Hf(OMe)4 adsorbed on Si(100)-(2×1), with one Cl on each dimer atom, coverage 0.85 per nm², intact by r2SCAN+rVV10 (remark: at best metastable, as a reacted form is lower in r2SCAN+rVV10) -> minimum non-bonding separation of adsorbate Hf from surface Cl 4.03 angstrom, largest Δr(Hf–O) upon adsorption 0.018 angstrom